m-ZrO<sub>2</sub> (-111) slab in vacuum (P21/c, 6 cation layers), clean surfaces, 2 Al substituting for Zr and 1 O vacancy per 44 Å² cell, dopants in the subsurface (second) cation layer / r2SCAN on r2SCAN+rVV10 geometries (remark: not checked against measurements) / ΔE<sub>sol</sub> vs. corundum and monoclinic ZrO<sub>2</sub> 1.086 eV per Al / change in the vacuum level difference across the slab relative to the undoped slab (surface closer to the dopants minus surface farther away) -0.21 eV
free-standing (101) slab of tetragonal (P42/nmc) HfO<sub>2</sub> with 6 cation layers, indexed on a 3.6 × 3.6 × 5.2 Å cell, bare, doped with 1 Al for Hf and 1 interstitial H per 45 Å² cell, dopants in the outermost cation layer / one-shot HSE06 on r2SCAN+rVV10 orbitals and geometries (remark: not checked against measurements; includes the doped film's leaving its phase) / energy of solution of aluminum from corundum and H<sub>2</sub>O, forming monoclinic HfO<sub>2</sub> -1.437 eV per Al